| crystal | symmetry | system | functional | remark | result |
|---|---|---|---|---|---|
| Cs2Ba2Te3(0001) surface | R-3m, no. 166 | - | r2SCAN+rVV10 | - | ionization energy 1.81 eV |
| CoTcSi14N32 | P-1, no. 2 | - | r2SCAN | - | bulk modulus B_0 340 GPa |
| Ta7PtB8 | Pmmn, no. 59 | - | r2SCAN | - | bulk modulus B_0 302 GPa |
| Ba2AgTaO5 | Cmmm | - | r2SCAN | - | formation energy per atom -2.69 eV/atom |
| KSr2SmS4 | Cmmm, no. 65 | neutral vacancy on the S sublattice | r2SCAN | 4f moments left out | total magnetic moment change ΔM upon vacancy formation 0.00 Bohr magnetons |
| Sr2MgAlB3O9 | P63/m, no. 176 | - | r2SCAN | - | theoretical density 4.08 g/cc; E_hull (compound itself excluded from the hull) 215 meV per atom; cohesive energy E_c 6.14 eV/atom |
| Ca24PdSn3O32(122) surface | Amm2, no. 38 | - | r2SCAN | may be polar | surface formation energy 1.21 J m-2 |
| TiTa3Si2(201) surface | Cmmm, no. 65 | - | PBEsol | - | surface formation energy 2.82 J m-2 |